ordered FeGe₀.₂₅Si₀.₇₅ in R3, +3% biaxial strain parallel to (0001) | AM05 | N(EF): 1.056 states/eV per atom | spin polarisation near the Fermi level: -37.36 % | largest atomic spin magnetic moment: 0.968 Bohr magnetons
HfGeO₄ in P4/nbm | TASK (remark: doubtful) | mh* (harmonic average over directions): 2.079 m₀